Computed values

crystal; space group; system; method; remark; result
Ba4 Mg5 Y1; -; (110)-cut slab, film thickness ~12 Å, plane indexed on the ordered lattice; r2SCAN; -; DOS within ~0.2 eV of E_F 1.108 states/eV per atom
C1 Hf2 Se1; R3m; (112̄0) facet, 6.8 Å thick layer; HSE06; -; DOS within ~0.2 eV of E_F 0.316 states/eV per atom
Ag1 Mg1 Sr1; P4/nmm; -; PBEsol; -; "DOS within ~0.2 eV of E_F 0.673 states/eV per atom; arithmetic mean of the Voigt and Reuss shear moduli 15.16 GPa; Young's modulus (Voigt–Reuss–Hill average) 39.57 GPa; elastic stiffness coefficient c11 53.81 GPa; elastic stiffness coefficient c12 23.09 GPa; elastic stiffness coefficient c13 26.17 GPa"
Al5 In1; P4/mmm; (110) facet, 4.2 Å thick layer; HSE06; doubtful; DOS within ~0.2 eV of E_F 0.469 states/eV per atom
FeSi-type PtAl; -; (001) facet, 9.7 Å thick layer; r2SCAN; -; DOS within ~0.2 eV of E_F 0.275 states/eV per atom
Cr1 Se6 Ta2; C2/m; -; MGGAC; -; "DOS within ~0.2 eV of E_F 0.292 states/eV per atom; spin polarization near the Fermi level -44.61 %; largest single-site spin moment (m_max) 2.952 μ_B"
MgZr2In; I4/mmm; -; r2SCAN; -; "DOS within ~0.2 eV of E_F 0.852 states/eV per atom; average Fermi velocity 3.868 10⁵ m/s"
Mo2 Ta3 W4; P3̄m1; -; r2SCAN; -; DOS within ~0.2 eV of E_F 0.419 states/eV per atom
yttrium disilicide; -; (101̄1)-cut slab, with a thickness of about 8 Å; HSE06; doubtful; DOS within ~0.2 eV of E_F 0.267 states/eV per atom
Ag1 Cu1 Zn2; I4̄m2; (100) facet, 5.6 Å thick layer; r2SCAN+SOC; -; DOS within ~0.2 eV of E_F 0.287 states/eV per atom
B2 Rh2 Sr1; Fddd; (010) facet, 9.3 Å thick layer; PBEsol; -; DOS within ~0.2 eV of E_F 0.447 states/eV per atom
NbWMo2; Immm; (100) surface, 9.5 Å film; optB86b-vdW; -; DOS within ~0.2 eV of E_F 0.989 states/eV per atom
As1 Bi1 Rh2; P2₁/c; (100) facet, 7.6 Å thick layer; MVS; -; DOS within ~0.2 eV of E_F 0.635 states/eV per atom
Au5 Pd4; I4/mmm; (100) facet, 8.5 Å thick layer; PBEsol; -; DOS within ~0.2 eV of E_F 0.932 states/eV per atom
hcp ruthenium; -; (101̄1) facet, 6.1 Å thick layer; r2SCAN; -; DOS within ~0.2 eV of E_F 1.394 states/eV per atom
GaGe2Bi; -; (110) film, about 8 Å thick; MS-B86bl; -; DOS within ~0.2 eV of E_F 0.190 states/eV per atom